Ag1 F4 Na2 [No. 14] by a learned potential, on slabs that it relaxed and DFT didn't -> area-weighted surface energy of the Wulff shape (MLIP-relaxed slabs, no DFT relaxation) 0.36 J/m2, relative area of the predominant {hkl} family on the equilibrium crystal shape (ECS), from MLIP-optimized slabs without DFT reoptimization 39 %, flatness of the Wulff construction from slabs optimized with a machine-learned interatomic potential and not with DFT 1.34, elongation of the Wulff construction from slabs optimized with a machine learning interatomic potential but not with DFT 1.43, sphericity of the equilibrium crystal shape from slabs relaxed with a machine-learning potential rather than DFT 0.815
Ba1 Cs2 O7 P2 [No. 14], gap: G0W0, wavelength: 589, thickness: 500 by r²SCAN+rVV10 with independent particles and G0W0's gap, where absorption reaches 1 per μm (remark: 0.80 eV above the gap) -> photon energy at which the absorption coefficient reaches 1 μm⁻¹ 8.78 eV
Sc2GaS [Cmcm] by r2SCAN meta-GGA -> specific surface energy of the easiest face in its most favourable termination 0.74 J/m2, work function of the most stable termination of the lowest-energy surface 3.20 eV
benitoite-type BaSnSi₃O₉ by HSE06 hybrid DFT -> calculated direct band gap 6.02 eV, calculated band gap in the presence of spin-orbit coupling 5.80 eV, calculated density 4.12 g/cm³, energy above the convex hull of competing phases -28 meV/atom